DFT results

* ScTiN2 [R-3m], neutral N vacancy, N-rich: DFT-r2SCAN formation energy 3.82 eV
* Li13 N28 W15 [C2/m], neutral nitrogen vacancy (V_N), μ_N at the N-rich limit: DFT-r2SCAN formation energy 0.28 eV